{"formula": "4H-SiC", "case": "boron-on-silicon substitution paired with a germanium-on-silicon substitution, 4H polytype, charge -1, on the Si site with 4 C at 1.89 to 1.90 Å, atom: Ge with 4 C at 1.96 to 1.98 Å, part of the defect", "xc": "r2SCAN ΔSCF", "remark": "such values missed their lab check", "core-level Ge 2p binding-energy shift (relative to Ge on Si's site at charge 0) [eV]": -0.51, "initial-state part of the Ge 2p shift (relative to Ge on Si's site at charge 0) [eV]": -0.50, "final-state (screening) part of the Ge 2p shift (relative to Ge on Si's site at charge 0) [eV]": -0.01}
{"formula": "rutile GeO2", "case": "arsenic-on-germanium substitution paired with an oxygen vacancy, charge -1, atom: Ge with 5 O at 1.91 to 1.96 Å, 1.8 Å from the defect", "xc": "PBEsol ΔSCF on r2SCAN geometries", "remark": "such values missed their lab check", "core-level Ge 2p binding-energy shift (relative to the perfect crystal) [eV]": -1.19}
{"formula": "SiO2 on relaxed Si0.5Ge0.5(001)", "case": "Ge atom (bonded to 2 Si at 2.45 to 2.46 Å and 1 Ge at 2.53 Å; 0.0 Å from the defect's centre; 0.7 Å into the Si0.5Ge0.5 from the interface) at a Ge dangling bond (backed by two Si and one Ge) (charge -1; 0.7 Å into the Si0.5Ge0.5 from the interface) in a stack", "xc": "PBEsol ΔSCF on HSE06 geometries", "remark": "atoms' shifts narrowly missed their lab check; one small model of the interface; the alloy is an ordered stand-in", "core-level Ge 2p binding-energy shift (relative to the same atom without the defect) [eV]": -1.26, "initial-state part of the Ge 2p shift (relative to the same atom without the defect) [eV]": -1.15, "final-state (screening) part of the Ge 2p shift (relative to the same atom without the defect) [eV]": -0.11}
{"formula": "diamond-cubic Ge", "sg": "Fd-3m", "case": "In on Ge's site next to a vacancy of Ge, at the measured lattice, charge -1, atom: Ge with 3 Ge at 2.46 to 2.49 Å and 1 In at 2.83 Å, 2.2 Å from the defect", "xc": "r2SCAN ΔSCF", "remark": "such values missed their lab check; the ground state's spin is unsure; one k-point can split like atoms by about 0.3 eV; less sure, as charge may have moved towards the hole", "core-level Ge 2p binding-energy shift (relative to the perfect crystal) [eV]": -0.79, "final-state (screening) part of the Ge 2p shift (relative to the perfect crystal) [eV]": -0.09}
{"formula": "baddeleyite (ZrO2)", "case": "germanium-on-zirconium substitution paired with a titanium-on-zirconium substitution, charge -2, atom: Ge with 3 O at 1.92 to 2.02 Å, part of the defect", "xc": "HSE06 ΔSCF on r2SCAN geometries", "remark": "such values missed their lab check", "core-level Ge 2p binding-energy shift (relative to Ge on Zr's site at charge 0) [eV]": -2.14}